Computed values

With r2SCAN on r2SCAN+rVV10 geometries, we obtain for intact adsorbed PH3 on clean GaAs(110) surface (adsorbate coverage of 0.74 per nm²) a shift of the vacuum level by the adsorbate (relative to the adsorbate-free surface) of -0.55 eV. With r2SCAN on r2SCAN+rVV10 geometries, we obtain for intact adsorbed EtSH on chlorinated rutile TiO2(110), with 2.6 terminal Cl and 2.6 bridging Cl per nm² (adsorbate coverage of 0.87 per nm²) a shift of the vacuum level by the adsorbate (relative to the adsorbate-free surface) of -0.56 eV. With r2SCAN on r2SCAN+rVV10 geometries, we obtain for reacted GeH4 (split into GeH3 (on O) and H (on Hf)) on clean m-HfO2(001) (adsorbate coverage of 0.95 per nm²) (remark: the surface is metastable, as it has a lower form; other products may be lower) a shift of the vacuum level by the adsorbate (relative to the adsorbate-free surface) of -0.21 eV. Calculations on intact adsorbed ClF3 on dimerized Si(100) (2×1) fully covered by OH/H pairs, one per dimer, with the OH groups in line along one side of the row (adsorbate coverage of 0.85 per nm²) with r2SCAN on r2SCAN+rVV10 geometries (remark: the surface is metastable, as it has a lower form; at best metastable, as a reacted form is lower) yield a shift of the vacuum level by the adsorbate (relative to the adsorbate-free surface) of 0.59 eV.